| compound | space group | method | electrical resistivity at 300 K [uOhm cm] |
|---|---|---|---|
| K₃H | P3̄m1 | PBEsol | 11.2 |
| LaZrN₂ | R3̄m | r2SCAN | 21.0 |
| Mg₂ZnIn | P4/mmm | r2SCAN | 6.6 |
| SrAg₂Ge₂ | I4/mmm | r2SCAN | 13.2 |
| RhCuGaAl | Cmme | PBEsol | 16.9 |
| HfSb | P6₃/mmc | r2SCAN | 33.5 |
| CsCu₂S₂ | I4/mmm | PBEsol | 45.0 |
| BaHg3 | P63/mmc | r2SCAN | 69.4 |